At the transition-state theory on r2SCAN+rVV10 (no better than guessing on published processes) level, the initial uptake of MoCl5 after the inhibitor 3-hexyne (100 Pa; a layer with a one-molecule gap in each cell wherever it stays) on clean Mo(110) versus NH2-terminated AlN(0001) with one quarter of the top Al atoms carrying NH3 instead (precursor at 10 Pa) (remark: this method missed its lab check on sticking probabilities; first steps on ideal surfaces, not a film's selectivity; this approach missed its lab check on selectivity; uptake on AlN may be too low; uptake on Mo(110) may be too high) shows a decadic logarithm of the uptake rate ratio r(Mo(110))/r(AlN) at 250 °C of 3.2, a decadic logarithm of the uptake rate ratio r(Mo(110))/r(AlN) at 400 °C of 3.6 and a decadic logarithm of the uptake rate ratio r(Mo(110))/r(AlN) at 550 °C of 3.8.